{"formula": "V_O with 2 added H near the a-Al2O3/a-InGa3Zn2O8 interface", "case": "at a depth of 2.6 Å in amorphous InGa3Zn2O8 from interface 1", "xc": "HISS", "remark": "one site in one model; includes a wider rearrangement of the stack; not checked against measurements", "total binding energy with respect to 2 isolated H atoms (positive = stable), Fermi level at the a-InGa3Zn2O8 conduction band edge [eV]": 5.47}
{"formula": "an O vacancy with added 2 H near the interface of amorphous Al2O3 on bixbyite In2O3(001)", "case": "0.1 Å into the amorphous Al2O3 from interface 1", "xc": "HSE", "remark": "one site in one model; a nearby site is lower; a lower state of another sort isn't counted; a lower structure may be missing; the passivant doesn't stay bonded at the defect; the defect moves or rebonds away from this site; includes a wider rearrangement of the stack; an unsure charge correction; not checked against measurements", "binding energy (positive if bound) relative to 2 free H atoms (Fermi level at the VBM of bixbyite In2O3) [eV]": 11.34, "binding energy (positive if bound) relative to 2 free H atoms (Fermi level at mid-gap of bixbyite In2O3) [eV]": 8.74, "binding energy (positive if bound) relative to 2 free H atoms (Fermi level at the CBM of bixbyite In2O3) [eV]": 6.13}
{"formula": "V_O with 2 added H near the a-Al2O3/a-InGaZnO4 interface", "case": "at a depth of 1.6 Å in amorphous InGaZnO4 from interface 2", "xc": "r²SCAN", "remark": "one site in one model; the passivant doesn't stay bonded at the defect; not checked against measurements", "E_bind(2 H) referenced to free atoms, positive for binding, q = 0 for both initial and final states [eV]": 4.03}
{"formula": "V_O+2H near the interface of a-SiO2 on a-InGaZnO4 (model 2)", "case": "at a depth of 1.7 Å in amorphous SiO2 from interface 1", "xc": "HSE", "remark": "one site in one model; not checked against measurements", "E_bind(2 H) referenced to free atoms, positive for binding, q = 0 for both initial and final states [eV]": 6.24, "total binding energy with respect to 2 isolated H atoms (positive = stable), Fermi level at the a-InGaZnO4 conduction band edge [eV]": 6.24}
{"formula": "O vacancy with added 2 H near the interface of orthorhombic Hf0.5Zr0.5O2(100) on amorphous SiO2", "case": "located 0.7 Å inside the orthorhombic Hf0.5Zr0.5O2 layer from interface 1", "xc": "HSE", "remark": "one site in one model; the passivant doesn't stay bonded at the defect; its depth differs with its charge; not checked against measurements", "binding energy (positive if bound) relative to 2 free H atoms (Fermi level at the VBM of orthorhombic Hf0.5Zr0.5O2) [eV]": 10.47}
{"formula": "V_O with 2 added H near the a-Al2O3/a-In3GaZn2O8 interface", "case": "at a depth of 0.4 Å in amorphous In3GaZn2O8 from interface 1", "xc": "HSE", "remark": "one site in one model; a lower structure may be missing; not checked against measurements", "E_bind(2 H) referenced to free atoms, positive for binding, q = +2 for both initial and final states [eV]": 5.29}
{"formula": "V_O with 2 added H near the a-HfO2/a-InGaZn4O7 interface", "case": "at a depth of 6.7 Å in amorphous InGaZn4O7 from interface 1", "xc": "HISS", "remark": "one site in one model; a lower structure may be missing; the passivant doesn't stay bonded at the defect; includes a wider rearrangement of the stack; not checked against measurements", "passivation energy gain relative to 2 free H atoms (positive = bound), for the Fermi level at E_V in a-InGaZn4O7 [eV]": 10.43, "energy released on binding 2 free H atoms, for E_F at mid-gap of amorphous InGaZn4O7 [eV]": 7.04}
{"formula": "V_O with 2 added H near the a-HfO2/a-InGa3Zn2O8 interface", "case": "at a depth of 0.1 Å in amorphous HfO2 from interface 2", "xc": "HSE", "remark": "one site in one model; the defect moves or rebonds away from this site; a lower structure may be missing; includes a wider rearrangement of the stack; not checked against measurements", "E_bind(2 H) referenced to free atoms, positive for binding, q = +2 for both initial and final states [eV]": 4.17}
{"formula": "an O vacancy with added 2 H near the interface of SiO2 on the polar faces of 4H-SiC", "case": "0.9 Å into the amorphous SiO2 from interface 1, the Si face, (0001), of 4H-SiC against SiO2", "xc": "HISS", "remark": "one site in one model; the passivant doesn't stay bonded at the defect; not checked against measurements", "E_bind(2 H) referenced to free atoms, positive for binding, q = +2 for both initial and final states [eV]": 6.20, "binding energy (positive if bound) relative to 2 free H atoms (Fermi level at the VBM of 4H-SiC) [eV]": 6.20}
{"formula": "Si vacancy with added 2 H near the interface of Si3N4 on Si(001)", "case": "3.8 Å from interface 1 on the Si side", "xc": "HSE", "remark": "one site in one model; the defect moves or rebonds away from this site; includes a wider rearrangement of the stack; the carrier is trapped on other atoms nearby; not checked against measurements", "E_bind(2 H) referenced to free atoms, positive for binding, q = -1 for both initial and final states [eV]": 5.39}
{"formula": "V_O with 2 added H near the a-Al2O3/a-InGaZn4O7 interface", "case": "at a depth of 0.7 Å in amorphous Al2O3 from interface 1", "xc": "HISS", "remark": "one site in one model; includes a wider rearrangement of the stack; a lower structure may be missing; not checked against measurements", "E_bind(2 H) referenced to free atoms, positive for binding, q = +2 for both initial and final states [eV]": 5.00, "total binding energy with respect to 2 isolated H atoms (positive = stable), Fermi level at the a-InGaZn4O7 conduction band edge [eV]": 5.00}
{"formula": "V_O with 2 added H near the a-HfO2/a-In2O3 interface", "case": "at a depth of 2.0 Å in amorphous HfO2 from interface 1", "xc": "r²SCAN", "remark": "one site in one model; a lower structure may be missing; not checked against measurements", "E_bind(2 H) referenced to free atoms, positive for binding, q = +2 for both initial and final states [eV]": 5.27}
{"formula": "an O vacancy with added 2 H near the interface of amorphous Al2O3 on amorphous SiO2", "case": "1.2 Å into the amorphous Al2O3 from interface 1", "xc": "HSE", "remark": "one site in one model; a nearby site is lower; a lower state of another sort isn't counted; includes a wider rearrangement of the stack; a lower structure may be missing; not checked against measurements", "E_bind(2 H) referenced to free atoms, positive for binding, q = +2 for both initial and final states [eV]": 4.88, "energy released on binding 2 free H atoms, for E_F at mid-gap of amorphous Al2O3 [eV]": 4.88}